Computed values

titanium iron cobalt antimonide (TiFeCo2Sb2) (space group P-4m2, No. 115); r2SCAN; enthalpy of formation -0.29 eV per atom
La2O2Se (space group P-3m1, No. 164); r2SCAN; enthalpy of formation -3.40 eV per atom
cesium lithium aluminum arsenide (Cs2LiAlAs2) (space group Ibam, No. 72); optB86b-vdW; density 4.36 g/cm3; decomposition energy ΔEd (compound minus competing phases) -56 meV/atom
Cu3Sb (space group P63/mmc); r2SCAN+rVV10; B0 117 GPa
YbGaAlSe2S2 (space group P4, No. 75); HSE06 with spin-orbit coupling; bandgap calculated using HSE06 with SOC 1.72 eV; HSE06 spin splitting at the valence band maximum 20 meV; VBM k-linear spin-splitting strength (HSE06+SOC) 0.07 eV Å; Rashba contribution to the spin texture at the valence band edge (HSE06) 0.00 %; fraction of the valence-band-edge spin texture along a single axis (HSE06) 100 %; overall uniaxial spin fraction at the valence band maximum in HSE06 81 %
H-type La2Si2O7; HSE06 (remark: without LO-TO splitting); ω_max(Γ) 1039 cm^-1
EuMg3(BF4)8 (space group P-1); r2SCAN+rVV10; modulus of elasticity in shear 18 GPa; Young's modulus E 43 GPa
magnesium indium telluride (MgIn2Te4) (space group R-3m, No. 166); HSE06+D3; atomic volume 32.3 Å^3/atom
lithium copper chloride (Li3CuCl4) (space group Pmn21, No. 31); derived from HSE06, and from the study of self-trapping (r2SCAN, with the carrier's self-interaction removed), with any spin-orbit correction; computed bandgap with any SOC correction, minus the depth of the hole polaron level 3.64 eV
zirconium sulfide (Zr21S8) (space group I4/m, No. 87), (210) face; r2SCAN; surface energy 1.63 J m⁻²
Hf16Ta2CdGa4C12Bi4 (space group P2/m, No. 10); r2SCAN; area-averaged γ of the equilibrium crystal shape (ECS) 0.20 J m⁻²; surface area fraction of the dominant form on the equilibrium crystal shape 92 %; equilibrium morphology flatness 20.33; crystal elongation from the Wulff construction 1; sphericity Ψ of the equilibrium particle shape 0.29
strontium cadmium oxide (SrCdO2) (space group R-3m, No. 166); HSE06; enthalpy of formation -1.78 eV per atom
gadolinium copper oxide (GdCu2O4) (space group C2/c, No. 15), (21-1) face; r2SCAN; surface energy 1.23 J m⁻²
AgCuWS4 (space group I222); DD-r2SCANH with spin-orbit coupling; DD-r²SCANH Eg(min. direct) − Eg(fundamental) 0.36 eV
Sc3ThHfCN4 (space group C2/m, No. 12); r2SCAN; computed electronic band gap 0.00 eV
lanthanum bromide (LaBr2) (space group P-3m1, No. 164); r2SCAN+rVV10; density 4.95 g/cm3; decomposition energy ΔEd (compound minus competing phases) 50 meV/atom; atomisation energy per atom 4.42 eV per atom; electronic density of states at the Fermi level N(EF) 0.23 per eV per atom
Na-Au-In-Bi compound NaAuIn3Bi (space group Cmcm, No. 63); r2SCAN; density 8.26 g/cm3; decomposition energy ΔEd (compound minus competing phases) 72 meV/atom; atomisation energy per atom 2.57 eV per atom; electronic density of states at the Fermi level N(EF) 0.39 per eV per atom
TaMo7Ge4Si12 (space group P4/mmm, No. 123), interstitial H atom (H_i); r2SCAN; binding energy for single-H insertion -0.68 eV; change in cell volume induced by one extra hydrogen atom 3.1 Å^3; total magnetic moment of the cell with one extra H atom relative to the pristine cell 0.00 μB
copper magnesium zinc telluride (CuMgZnTe3) (space group C2/m, No. 12); r2SCAN+rVV10; computed electronic band gap 0.00 eV
wurtzite CdS (space group P63mc); HSE06; computed electronic band gap 2.23 eV [experiment: band gap 2.4 eV (greenockite)]
nickel palladium indium nitride (Ni10Pd5In5N3) (space group P4/mmm, No. 123); r2SCAN; density 9.80 g/cm3; decomposition energy ΔEd (compound minus competing phases) 42 meV/atom; atomisation energy per atom 4.28 eV per atom; electronic density of states at the Fermi level N(EF) 0.50 per eV per atom
SrLaNiTaO6 (space group Pc, No. 7); r2SCAN+U; density 7.40 g/cm3; decomposition energy ΔEd (compound minus competing phases) -6 meV/atom
titanium tungsten boride (TiWB2) (space group Amm2, No. 38); r2SCAN; total magnetic moment per atom 0.00 μB per atom
KCo4Ga5 (space group P4/nmm); r2SCAN+rVV10; modulus of elasticity in shear 18 GPa; Young's modulus E 46 GPa
K2BaAuBO3 (space group P63/mmc); r2SCAN; enthalpy of formation -2.04 eV per atom
Tb-Tc-Ga compound Tb2Tc3Ga (space group P63/mmc, No. 194); r2SCAN; B0 150 GPa
Ba2CdAs2 (space group Cmc21); HSE06; computed smallest direct gap 1.03 eV
La5CSb3 (space group P63/mcm, No. 193); r2SCAN; modulus of elasticity in shear 33 GPa; Young's modulus E 83 GPa
tungsten carbide (W33C46) (space group P321, No. 150); r2SCAN; enthalpy of formation 0.04 eV per atom
Fe9Si13O29(OH)9N (space group P1, No. 1); r2SCAN+U+rVV10 (remark: the magnetic order is undecided); maximum on-site magnetic moment 3.46 μB; magnetisation μ0M 0.49 T; energy by which FM order is favored over the best competing order 0.0 meV per magnetic atom
Cs-Hg compound CsHg2 (space group Imma, No. 74), (101) face; RPBE (remark: relaxed again into space group P6/mmm, with a volume 47% larger than its try's); RPBE ΔE_ads(*H) 0.43 eV
Ba3TeO6 (space group P21/c, No. 14); HSE06; computed smallest direct gap 5.36 eV; computed band gap with SOC 5.26 eV